Calculated properties

thermal ALD of ScSi on Sc/Si-terminated ScSi(010) (axes c < a < b) from Sc(Me-amd)3, then SiH2Cl2, doses: 10 Pa for 2 s then 100 Pa for 10 s, with 5 s purges, Me-amd: N,N'-dimethylacetamidinate; a mean-field microkinetic model on rev-vdW-DF2 (worse than guessing on published processes) (remark: this model missed its lab check; the model has no silicide that is richer in Si; the model has no sink for the precursor's carbon, so any that stays limits growth; no growth of ScSi, with solid SiC favoured; that may be false, as this functional puts deposition too far uphill); net Sc GPC at 100 °C 0.00 atoms/nm²; net Sc GPC at 300 °C 0.00 atoms/nm²; net Sc GPC at 400 °C 0.0061 atoms/nm²